DFT results

r2SCAN+rVV10 predicts that Rb$_3$Y$_2$HfS$_6$ [C2/m] has a states at the Fermi level per eV per atom of its element (Y 4d) of 0.79, a states at the Fermi level per eV per atom of its element (Hf 5d) of 1.39 and a states at the Fermi level per eV per atom of its element (S 3p) of 0.073.

r2SCAN meta-GGA predicts that AgScS$_2$ [P3m1] has an electron effective mass of 1.00 electron masses.

HSE06 hybrid DFT predicts that Mn(N$_2$H$_5$)$_2$(SO$_4$)$_2$ [P$\bar{1}$] has a theoretical band gap of 5.74 eV.

r2SCAN meta-GGA gives YZr$_2$Co$_9$ [R3m] a volume of 13.7 Å³ per atom.